DFT results

We ran PBEsol on a Sb$_\text{Ti}$ center in orthorhombic N$_4$Ti$_2$Zr (space group No. 63) (12.5% Sb) and found that its density of states within about 0.4 eV of the Fermi level is 0.079 states/eV per atom.
We ran optB86b-vdW on Ti substituting for Sn in L12 Ni3Sn (space group Pm-3m) (12.5% Ti) and found that its density of states within about 0.4 eV of the Fermi level is 0.795 states/eV per atom.
We ran r2SCAN on a neutral Cu$_\text{Al}$ center in tetragonal AlCuRh$_2$ (space group No. 123) (32-atom cell) and found that its density of states within about 0.4 eV of the Fermi level is 0.867 states/eV per atom.
We ran TM on a Sn$_\text{Pd}$ center in cubic AlPd (space group No. 198) (1 in 32) and found that its density of states within about 0.4 eV of the Fermi level is 0.173 states/eV per atom.
We ran PBEsol on a neutral Zn vacancy in MgCu2Zn4 (space group I4/mmm) (28-atom cell) and found that its density of states within about 0.4 eV of the Fermi level is 0.293 states/eV per atom.
When a Zr$_\text{Nb}$ center in tetragonal HfMn$_2$Nb (space group No. 123) (1 in 8) is calculated with PBEsol, the density of states within about 0.4 eV of the Fermi level is 0.916 states/eV per atom, the spin polarisation near the Fermi level is -19.27 % and the largest spin moment on one atom is 0.335 μB.
We ran MS0 on a neutral Al$_\text{In}$ center (site 2 of 4) in monoclinic Al$_2$AsIn$_2$N$_3$ (space group No. 6) (32-atom cell) and found that its density of states within about 0.4 eV of the Fermi level is 0.109 states/eV per atom.
We ran HSE06 on Hf substituting for Sc in Mg7Sc (space group Fm-3m) (1 in 8) and found that its density of states within about 0.4 eV of the Fermi level is 0.602 states/eV per atom.
When a neutral H interstitial in Hf4C3Sb (space group P63/mmc) (48-atom cell) is calculated with mBEEF (remark: doubtful), the density of states within about 0.4 eV of the Fermi level is 0.315 states/eV per atom.
We ran PBEsol on a neutral V$_\text{Al}$ center in tetragonal AlMgPt$_2$ (space group No. 123) (32-atom cell) and found that its density of states within about 0.4 eV of the Fermi level is 0.220 states/eV per atom.
We ran r2SCAN+rVV10 on a Zn$_\text{Ir}$ center in L10 IrV (space group No. 123) (1 in 16) and found that its density of states within about 0.4 eV of the Fermi level is 0.892 states/eV per atom.
We ran r2SCAN on a Zr$_\text{Hf}$ center (site 2 of 2) in rhombohedral C$_8$Hf$_2$NbTa$_5$ (space group No. 160) (25% Zr) and found that its density of states within about 0.4 eV of the Fermi level is 0.273 states/eV per atom.
When NaPt3O4 (space group Pm-3n) is calculated with PBEsol, the density of states within about 0.4 eV of the Fermi level is 0.250 states/eV per atom.
In experiments on Co2MnSn (Fm-3m), the ordered moment is 3.6 μB (L2_1, for Mn). When cubic Co$_2$MnSn (space group No. 225) is calculated with WC, the density of states within about 0.4 eV of the Fermi level is 0.428 states/eV per atom, the spin polarisation near the Fermi level is 54.07 %, the largest spin moment on one atom is 3.028 μB, the magnetocrystalline anisotropy (positive for an easy axis) is 0.000 meV/atom, the magnetocrystalline anisotropy per volume (positive for an easy axis) is 0.000 MJ/m³ and the orbital moment of the most magnetic element is 0.031 μB.
When tetragonal Ge$_4$La$_2$Pd$_3$Ru (space group No. 115) is calculated with PBEsol, the density of states within about 0.4 eV of the Fermi level is 0.506 states/eV per atom.
We ran r2SCAN on hexagonal Pd$_2$SbZr (space group No. 194) and found that its density of states within about 0.4 eV of the Fermi level is 0.515 states/eV per atom.
When a neutral V$_\text{Al}$ center in hexagonal AlAuSc (space group No. 190) (36-atom cell) is calculated with optB88-vdW, the density of states within about 0.4 eV of the Fermi level is 0.493 states/eV per atom.
We ran HSE06 on ScZrTi2P2 (space group I4mm) and found that its density of states within about 0.4 eV of the Fermi level is 0.526 states/eV per atom.
We ran OFR2 on tetragonal Ca$_5$Ge$_3$ (space group No. 140) (remark: doubtful: the average over energy may be far from the value at the Fermi level itself, and can even change the other way) and found that its density of states within about 0.4 eV of the Fermi level is 0.509 states/eV per atom.
We ran vdW-DF on IrCu6 (space group P-1) and found that its density of states within about 0.4 eV of the Fermi level is 0.486 states/eV per atom.
We ran optB88-vdW on a neutral S vacancy (next to 3 Ta) in TaWS4 (space group P-6m2) (24-atom cell) and found that its density of states within about 0.4 eV of the Fermi level is 0.233 states/eV per atom.
We ran LDA on a neutral V$_\text{Ir}$ center (site 2 of 3) in orthorhombic Ir$_5$Ta (space group No. 65) (36-atom cell) and found that its density of states within about 0.4 eV of the Fermi level is 0.740 states/eV per atom.
When trigonal AlAsIn$_3$N$_3$ (space group No. 156) is calculated with AM05, the density of states within about 0.4 eV of the Fermi level is 0.070 states/eV per atom.
We ran HISS on La2Pt4AlSi3 (space group C222) and found that its density of states within about 0.4 eV of the Fermi level is 0.411 states/eV per atom.
When tetragonal Mg$_5$Zn$_4$ (space group No. 139) is calculated with HISS, the density of states within about 0.4 eV of the Fermi level is 0.287 states/eV per atom.
When a Sn$_\text{Ta}$ center (11-fold site) in alpha-pentatantalum trisilicide (space group No. 140) (5% Sn) is calculated with r2SCAN, the density of states within about 0.4 eV of the Fermi level is 0.361 states/eV per atom.
When rhombohedral Al$_4$Cu$_3$ (space group No. 166) is calculated with PBEsol, the density of states within about 0.4 eV of the Fermi level is 0.319 states/eV per atom.
We ran PBEsol on Al substituting for Pt in Pt6Pd2B (space group Fm-3m) (1 in 24) and found that its density of states within about 0.4 eV of the Fermi level is 1.074 states/eV per atom.
When a neutral Sc-on-Zn antisite in ScRhNiZn (space group F-43m) (32-atom cell) is calculated with PBEsol, the density of states within about 0.4 eV of the Fermi level is 0.496 states/eV per atom.
We ran r2SCAN on a neutral H$_\text{i}$ center in triclinic Ba$_2$O$_{10}$Ru$_3$ (space group No. 2) (30-atom cell) and found that its density of states within about 0.4 eV of the Fermi level is 0.520 states/eV per atom.
We ran r2SCAN on a neutral V$_\text{Cu}$ center (site 3 of 5) in monoclinic Cu$_7$Ni (space group No. 10) (32-atom cell) and found that its density of states within about 0.4 eV of the Fermi level is 0.456 states/eV per atom.
When a neutral V$_\text{Mg}$ center in tetragonal MgPt$_3$ (space group No. 139) (32-atom cell) is calculated with MS0, the density of states within about 0.4 eV of the Fermi level is 0.695 states/eV per atom.